Within DFT (PBEsol), Ag3Co5 (Cmmm) is found to have a net moment of 1.04 μB/atom. Within rSCAN, Ni2SiO4 spinel is found to have a net moment of 0.57 μB/atom. Within HSEsol, Ni2CuAgRu2 (Pm) is found to have a net moment of 0.94 μB/atom. Within DFT (PBEsol), the (11-20) face of MnAgSe2 (P-3m1) (3.8 Å slab) is found to have a net moment of 1.00 μB/atom. Within rev-vdW-DF2, MnAu3 (P63/mmc) (remark: not the ground state) is found to have a net moment of 1.07 μB/atom. Within DFT (PBEsol), the (100) face of VOF (P41212) (9.2 Å slab) is found to have a net moment of 0.67 μB/atom. Within r2SCAN meta-GGA, a (110)-oriented film of Pt4Ta3 (about 7 Å thick, with molybdenum in place of the outermost tantalum) is found to have a net moment of 0.17 μB/atom. A (100)-oriented film of Ag6Pt5 (slab thickness ca. 9 Å, Miller indices {211} in the underlying cubic lattice, Ni substitution at the outermost Pt positions) was studied in DFT (PBEsol), where its net moment equals 0.12 μB/atom.